We ran r2SCAN+rVV10 on Si₅H₄ (space group Imma) and found that its volume is 15.5 Å³ per atom.
When titanium(III) oxyfluoride (TiOF) (space group P4/mmm) is calculated with r2SCAN+U, the formation energy is -3.33 eV per atom.